O9 Ta3 Y1 (space group P2₁/m); G0W0 from r2SCAN; least direct gap by G0W0 from r2SCAN: 5.36 eV; excess of the least direct gap over the band gap by G0W0 from r2SCAN: 0.14 eV